DFT results

crystal; space group; system; method; calculated widest gap in the density of states around EF [eV]; calculated E_LUMO − E_HOMO [eV]
ordered Ge0.5Si0.5O2; P2221, #17; neutral oxygen vacancy (next to 2 Si), periodic cell with 24 atoms; GGA-PBEsol; 3.924; 3.924